Ta(110) on HfO2(001) (baddeleyite structure); r2SCAN+rVV10; equilibrium interface separation deq 1.43 angstrom
Ti(0001) on C(111) (diamond structure); r2SCAN+rVV10; equilibrium interface separation deq 1.75 angstrom
Ni(001) on an Al2O3(11−20) (corundum type) substrate; r2SCAN+rVV10; equilibrium interface separation deq 1.62 angstrom
V(110) on LiCl(110) (rock salt structure); r2SCAN+rVV10; equilibrium interface separation deq 2.20 angstrom
Ni(001) on a Ga2O3(01−12) (corundum type) substrate; r2SCAN+rVV10; equilibrium interface separation deq 1.68 angstrom
Ir(001) on a C40-type NbSi2(11−21) substrate; r2SCAN+rVV10; equilibrium interface separation deq 1.58 angstrom
RuAl(110) on a Sr-terminated orthorhombic perovskite-type SrZrO3(010) substrate; r2SCAN+rVV10; equilibrium interface separation deq 2.40 angstrom
V(110) on a ZrO2(110) (polar orthorhombic hafnia type) substrate; r2SCAN+rVV10; equilibrium interface separation deq 1.21 angstrom